First-principles data

wurtzite AlN [P63mc], Sc on Al's site next to interstitial H, net spin 0 μB at charge +1 and 1 μB at charge 0, in a metastable form at charge 0 by DD-r²SCAN (remark: one charge is never the lowest (negative U)) => (+1/0) donor level above the valence band 5.31 eV, (+1/0) donor level below the conduction band 1.34 eV